Simulation summary

| Formula | Symmetry | Functional | Softest optical mode frequency at q = 0 (negative if unstable) [cm^-1] |
|---|---|---|---|
| ZrSc3 | Pmm2, orthorhombic | PET-OMAD-S (machine-learned potential) | 100.2 |
| LiKMoO4 | I-4 | LDA | 62.78 |